Calculated properties

Crystal	Symmetry	Theory	Result
tetragonal ScBi₂S₄I	P4/mmm, tetragonal	optB86b-vdW	density of states within about 0.2 eV of the Fermi level 0.136 states/eV per atom
monoclinic Ga₃Al₃N₄P₂	Cm, monoclinic	PBEsol	lattice constant a 12.27 Å; lattice constant b 3.364 Å; lattice constant c 8.130 Å; density 4.197 g/cm³; mean distance to the nearest neighbour 1.994 Å; β of the conventional cell 105.8 °
tetragonal BaAl₂SnO₆	P4/mmm, tetragonal	PBEsol	volume 10.7 Å³ per atom
monoclinic ordered CoGe₀.₂₅Si₀.₇₅	P2₁, monoclinic	PBEsol	density of states within about 0.4 eV of the Fermi level 0.397 states/eV per atom